Simulation summary

According to HSE03, a nanosheet of ordered Sn$_{0.5}$Ge$_{0.5}$Se$_2$ (P2$_1$/m, no. 11) (2-layer slab) has a computed E$_g$^dir of 0.788 eV.

According to HSEsol, ZnPb$_3$STe$_3$ (Amm2, no. 38) has a computed E$_g$^dir of 1.183 eV and a m$_h$* (harmonic average over directions) of 0.504 m0.

According to HISS, the (101) surface of Ba3In2O4S2 (I4/mmm) (4.2 Å film) has a computed E$_g$^dir of 2.539 eV.

At the HSE12 level, the (11-20) surface of BaNiO3 (P63mc) (11.2 Å film) shows a computed E$_g$^dir of 3.117 eV.

According to HSE12, a nanosheet of α-zirconium diiodide (1L) has a computed E$_g$^dir of 0.983 eV. When bulk ZrI2 (α (β-MoTe2 type), P21/m) is measured, the band gap is 0.1 eV (approximate, electrical).

According to HSE06, PbS2 (Pa-3) has a computed E$_g$^dir of 1.892 eV.

According to r2SCAN, the (100) surface of Hg3ZnTe4 (I-42m) (16.0 Å film) has a computed E$_g$^dir of 0.973 eV.

At the HSE06 level, the (110) surface of In2SnSe (I-42d) (4.5 Å film) shows a computed E$_g$^dir of 1.791 eV.

At the r2SCAN level, a (010) surface slab of SnPbCa$_2$O$_6$ (ca. 12 Å thick, in the ordered crystal's own setting, outermost O sites occupied by Se) shows a computed E$_g$^dir of 1.101 eV.

At the LDA level, SnPb$_3$S$_3$Se (R3m, no. 160) (remark: doubtful: the gap is so narrow that the bands may be crossed or inverted) shows a computed E$_g$^dir of 0.064 eV.

At the HSE06+D3(BJ) level, a nanosheet of ordered ZrS$_{0.5}$Se$_{0.5}$Te (Pm, no. 6) (3-layer slab) (remark: doubtful) shows a computed E$_g$^dir of 0.286 eV.

According to GW (G0W0 from r2SCAN), the (110) surface of In3P2Sb (Cmc21) (4.2 Å film) has a computed E$_g$^dir of 3.296 eV.